First-principles data

amorphous InGaZnO4 cooled from the melt at 270 K/ps, O atom (neighbours In at 2.07 Å (which has 6 O), In at 2.07 Å (4 O), In at 2.17 Å (6 O); 3.09 Å from the defect) at an O vacancy (charge +1; the missing O was bonded to 1 In, 1 Ga and 2 Zn; nearest metals Ga at 1.9 Å, In at 2.2 Å, Zn at 2.4 Å, Zn at 2.6 Å and Ga at 3.4 Å) | HSE06 on r2SCAN geometries (remark: not checked against measurements; a learned potential made the glass; this form is never the stable one in HSE06) | ¹⁷O isotropic hyperfine coupling constant -36.6 MHz | smallest-magnitude principal value of the ¹⁷O hyperfine tensor -27.6 MHz | ¹⁷O hyperfine principal value (intermediate in magnitude) -28.3 MHz | ¹⁷O hyperfine coupling Azz (largest-magnitude principal value) -53.8 MHz
In-Ga-Zn oxide (amorphous, 1:4:1 metal atomic ratio), O atom (neighbours Ga at 1.89 Å (which has 3 O), In at 2.15 Å (5 O), In at 2.15 Å (5 O), Ga at 2.25 Å (5 O); 2.53 Å from the defect) at an O vacancy (charge +1; the missing O was bonded to 1 In and 2 Ga; nearest metals Ga at 1.7 Å, In at 2.2 Å, Ga at 2.7 Å, In at 3.4 Å and Ga at 3.4 Å) | HSE06 on r2SCAN geometries (remark: not checked against measurements; a learned potential made the glass; this form is never the stable one in HSE06) | ¹⁷O isotropic hyperfine coupling constant -96.0 MHz | smallest-magnitude principal value of the ¹⁷O hyperfine tensor -83.0 MHz | ¹⁷O hyperfine principal value (intermediate in magnitude) -84.0 MHz | ¹⁷O hyperfine coupling Azz (largest-magnitude principal value) -122 MHz